Simulation summary

LiAlS2 [No. 33] by HSE06 => calculated band gap 5.33 eV
C_B(-1,-2) C_B(-3,-3) C_N(-1,-2) C_N(-1,-3) defect in hBN under (−1, −1)% strain by PBE => Huang-Rhys factor S 2.52, Stark dipole 18.9 D, triplet above the ground state 1.34 eV
LuInSe2 [No. 166] by r2SCAN+rVV10 => calculated band gap 0.68 eV
HgFe12O13Cl12 [No. 6] by r2SCAN+U => formation energy -1.38 eV per atom